Formula & Space group & Case & Theory & Result \\
\hline
SnPd$_6$Mg$_5$ & P2/m, No. 10 & Au incorporated on the Pd sublattice (next to 7 Mg, 6 Pd and 1 Sn), site fraction 1/12 & hybrid DFT (HSE06) & density of states within about 0.4 eV of the Fermi level 0.305 states/eV per atom \\
ZnPt$_2$Si$_2$ & C2/m, No. 12 & Ge incorporated on the Si sublattice, x_Ge = 12.5% & hybrid DFT (HSE06) & density of states within about 0.4 eV of the Fermi level 0.225 states/eV per atom \\
Mo$_3$TiC$_2$N$_2$ & P3m1, No. 156 & P incorporated on the C sublattice (next to 3 Mo and 3 Ti), site fraction 1/8 & BEEF-vdW & density of states within about 0.4 eV of the Fermi level 0.406 states/eV per atom; spin polarisation near the Fermi level -9.50 %; net spin moment of the cell 2.581 μB; largest spin moment on one atom 0.469 μB \\
Hf3Ge2 & P4/mbm & Ni substituting for Hf (4-fold site), 1 in 18 & optB88-vdW & density of states within about 0.4 eV of the Fermi level 0.661 states/eV per atom \\
Ta2WMoN4 & P3m1 & - & SOGGA & density of states within about 0.4 eV of the Fermi level 0.306 states/eV per atom \\
Zn$_4$PdBa$_2$Ge$_3$ & C222, No. 21 & - & hybrid DFT (HSE06) & density of states within about 0.4 eV of the Fermi level 0.209 states/eV per atom \\
Heusler Ni$_2$MgSb & - & - & DFT (r2SCAN) & density of states within about 0.4 eV of the Fermi level 0.445 states/eV per atom \\
BiSn$_3$Cu$_4$ & Pmm2, No. 25 & Pb incorporated on the Bi sublattice, site fraction 1/4 & N12 & density of states within about 0.4 eV of the Fermi level 0.351 states/eV per atom \\
Sc$_5$Si$_2$Bi & Fmmm, No. 69 & neutral Si-on-Bi antisite defect, supercell size: 32 atoms & DFT (PBEsol) & density of states within about 0.4 eV of the Fermi level 1.205 states/eV per atom \\
Al$_3$AuSc$_2$ & R$\bar{3}$m, No. 166 & Pd incorporated on the Au sublattice, site fraction 1/8 & DFT (PBEsol) & density of states within about 0.4 eV of the Fermi level 0.718 states/eV per atom \\
GaCo$_2$Zr$_5$ & I4/mcm, No. 140 & Zn incorporated on the Ga sublattice, site fraction 1/4 & DFT (PBEsol) & density of states within about 0.4 eV of the Fermi level 1.192 states/eV per atom \\
MgHf2C & P63/mmc & Ag substituting for Mg, 1 in 8 & hybrid DFT (HSE06) & density of states within about 0.4 eV of the Fermi level 0.483 states/eV per atom \\
Ge$_2$Si$_5$C & Amm2, No. 38 & - & GFN1-xTB (tight binding) & density of states within about 0.4 eV of the Fermi level 0.175 states/eV per atom \\
Sn$_3$ZnRh$_4$Sr$_2$ & C222, No. 21 & Bi incorporated on the Sn sublattice (5-fold site), site fraction 1/9 & DFT (PBEsol) & density of states within about 0.4 eV of the Fermi level 0.490 states/eV per atom \\
Mo3VSe8 & Pmm2 & S substituting for Se (site 2 of 4), 6.25% S & BEEF-vdW & density of states within about 0.4 eV of the Fermi level 0.357 states/eV per atom \\
Fe7Pt & Im-3m & neutral Fe vacancy (next to 8 Fe), 32-atom cell & GAM & density of states within about 0.4 eV of the Fermi level 0.705 states/eV per atom; spin polarisation near the Fermi level -62.84 %; net spin moment of the cell 78.13 μB; largest spin moment on one atom 2.957 μB \\